First-principles data

Crystal & Space group & Case & Functional & Remark & Result \\
\hline
diamond cubic Si & - & Au_Si–C_i pair, μ_tot(q = -1) = 0 μB, μ_tot(q = -2) = 1 μB & HISS & the same atoms are lower as another defect; the spin is unsure; may be a broken-symmetry spin state & mass-weighted displacement ΔQ between the charge states (-1/-2) 1.38 amu^½ Å; largest displacement of an atom between the charge states (-1/-2) 0.08 Å \\
amorphous InGaO_x (In/Ga = 1/2) & - & Ga atom (bonded to 5 O; 3.82 Å from the defect) at interstitial H (charge +1; as a hydroxyl; nearest metals Ga at 2.5 Å, Ga at 2.7 Å, Ga at 2.7 Å, In at 2.7 Å and Ga at 3.3 Å) & HSE06 on r2SCAN geometries & such values missed their lab check; a learned potential made the glass & quadrupole coupling C_Q of ⁷¹Ga -18.3 MHz \\
amorphous In-Ga-Zn-O (In:Ga:Zn = 2:1:3) & - & In atom (with a share of the trapped electrons; neighbours O at 2.14, 2.16, 2.22 and 2.56 Å; nearest metal Zn at 2.81 Å; 1.44 Å from the defect) at an O vacancy (charge 0; the missing O was bonded to 1 In and 3 Zn; nearest metals In at 1.4 Å, Zn at 1.9 Å, Zn at 2.0 Å, Zn at 2.2 Å and Zn at 3.2 Å) & HSE06 ΔSCF on r2SCAN geometries & not checked against measurements; a learned potential made the glass & core-level In 3d binding-energy shift (relative to its element's mean in the defect-free film) -0.15 eV \\
RhAl & Pm-3m & Ga on Al's site, rich limits set by the pure elements or spontaneous vacancies, ignoring other compounds & optB86b-vdW on r2SCAN geometries & not checked against measurements & solution energy (Rh-rich, Ga from bulk Ga) -1.19 eV; solution energy (Al-rich, Ga from bulk Ga) 0.55 eV \\
β-Si3N4(0001) with 6.0 NH2/nm² and 6.0 NH/nm² & - & band of the wag of NH2 bonded to Hf (mixed with the torsion of NH2 bonded to Hf; the higher in wavenumber of 2 such; one mode per cell) at the reacting site after the step N-Hf(NH2)(NMe2)2* + NH3 → N-Hf(NH2)2(NMe2)* + HNMe2 (earlier: Hf(NMe2)4 binds at N-H and loses NMe2 as HNMe2, then NH3 replaces the grafted group's NMe2 with NH2, releasing HNMe2), supercell cross-section 1.5 nm² & rev-vdW-DF2 & not checked against measurements; the product may have lower forms & infrared intensity (per cell, field normal to the surface) 13 km/mol \\
solid Ta(iPr-amd)(C5Me5)(NtBu) & - & molecular solid, space group P212121, 4 formula units in the primitive cell & rev-vdW-DF2 & this method missed its lab check on differences between like compounds; this functional's sublimation energies depend on the pseudopotentials & static sublimation energy (no vibrations) 132.8 kJ/mol; sublimation enthalpy at 298 K (estimated as the static energy minus 2RT) 127.9 kJ/mol; energy to separate the crystal into unrelaxed molecules 136.8 kJ/mol; energy change of a free molecule on relaxing from its shape in the crystal -3.9 kJ/mol \\
amorphous In-Ga-Zn oxide (In:Ga:Zn = 3:2:1) & - & O atom (bonded to 2 In and 1 Ga; 3.15 Å from the defect) at interstitial H (charge -1; as H on metal; nearest metals In at 1.8 Å, Zn at 2.1 Å, Ga at 2.7 Å, Zn at 3.1 Å and Ga at 3.5 Å) & HSE06 on r2SCAN geometries & such values missed their lab check; a learned potential made the glass; usually not the lowest form at this charge & quadrupole coupling C_Q of ¹⁷O 5.90 MHz \\
clean C54-TiSi2(001) slab & - & C atom (bonded to 3 H and C; one of 3 alike) of intact adsorbed SiH3(NiPr2), coverage = 0.64/nm2 & RPBE ΔSCF on r2SCAN+rVV10 geometries & its lab check passed, but had no case like this; the thin slab distorts; the surface is metastable, as it has a lower form; a bond of the surface opens; the hole is probably overscreened in this small cell; a charge-transfer final state, so the main line may lie higher & core-level C 1s binding energy (from the Fermi level, calibrated to one measured line) 285.08 eV \\
Fe-substituted wurtzite GaN (4.17% cation-site substitution) & - & no applied stress, one SQS realization with cell contents Ga46Fe2N48 & PBEsol & the same calculation in r2SCAN+rVV10 missed its lab check & optical permittivity perpendicular to c 6.15; optical permittivity along c 6.36 \\
N diffusion along the coincidence interface of Mo(110) with N-terminated wurtzite AlN(000-1) & - & 6:5 coincidence cell, rotation angle 19.5°, AlN strained by 1.4% and -0.6% & PBEsol & the same calculation in r2SCAN missed its lab check; an idealized interface & migration barrier of the interstitial N (along [-111]) 1.87 eV; migration barrier of the interstitial N (along [1-12]) 1.94 eV \\
amorphous SiO2 with 4.1 OH per nm² & - & reaction O-H* + O-TiI3* → (O)2TiI2* + HI (later ligand exchange; following O-H* + TiI4 → O-TiI3* + HI; the grafted Ti is bonded to one O and one OH of the surface), 1.45 nm² cell & transition-state theory on rev-vdW-DF2//r2SCAN+rVV10 & r2SCAN+rVV10 missed its lab check on barriers; one patch of a glass that a learned potential made & log10 of the rate constant of crossing the barrier in s⁻¹ (100 °C) 6.8; log10 of the rate constant of crossing the barrier in s⁻¹ (200 °C) 7.9; log10 of the rate constant of crossing the barrier in s⁻¹ (300 °C) 8.6; log10 of the rate constant of crossing the barrier in s⁻¹ (400 °C) 9.1 \\
the reaction HCOOH* → HCO* + OH* on Ir(111) precovered with 1.9 (Cp) per nm² & - & 1.61 nm² cell & harmonic transition-state theory on RPBE//rev-vdW-DF2 & the layer has a lower arrangement that the search missed; the reactant is unbound in this method, so this means little & log10 of the forward rate constant in s⁻¹ (200 °C) 6.9; log10 of the forward rate constant in s⁻¹ (300 °C) 7.7; log10 of the forward rate constant in s⁻¹ (400 °C) 8.3 \\
zinc-blende Si0.5Ge0.5 & - & Ni_Si center, ordered phase of the alloy, minimum-energy defect configuration at each q & HSE06 & the same atoms are lower as another defect; the spin is unsure; not checked against measurements & transition level above the valence band top at a hydrostatic volume change of -1.5% (0/-1) 0.377 eV; transition level above the valence band top at a hydrostatic volume change of +1.5% (0/-1) 0.377 eV; transition level above the valence band top at -2% biaxial strain in the (001) plane in the most favourable orientation (0/-1) 0.230 eV; transition level above the valence band top at +2% biaxial strain in the (001) plane in the most favourable orientation (0/-1) 0.127 eV; transition level above the valence band top at +1% strain under uniaxial stress along [110] in the most favourable orientation (0/-1) 0.285 eV \\
vapor-phase abstraction reaction of B(CH3)3 with bromine atoms producing B(CH2)(CH3)2 and HBr & - & - & CCSD(T)//ωB97X-D3(BJ) & - & reaction enthalpy at 298 K 35.0 kJ/mol \\
corundum (Al2O3) & - & F_O–N_O pair, charge +1, spin 1/2, about C1 symmetry, nucleus: O with 4 Al at 1.85 to 2.03 Å, 2.72 Å from the atom with the most spin & HSE06 & - & isotropic ¹⁷O hyperfine coupling a -13.4 MHz; axial ¹⁷O hyperfine coupling b (A∥ = a + 2b) -6.72 MHz; quadrupole coupling eQVzz/h of ¹⁷O 2.35 MHz; field-gradient asymmetry η 0.59; net spin on the atom (in its Voronoi cell) 0.038 electrons; net s spin on the atom (in its PAW sphere) 0.002 electrons \\
N diffusion along the coincidence interface of Ru(0001) with Al-terminated α-Al2O3(0001) & - & 3:1 coincidence cell, rotation angle 30°, Al2O3 strained by -1.6% and -1.6% & PBEsol & the same calculation in r2SCAN missed its lab check; an idealized interface; some host atoms leave their sites in the lowest form; the cell's two interfaces act on each other across the thin layer & energy of the interstitial N above the most stable state of N there 0.00 eV \\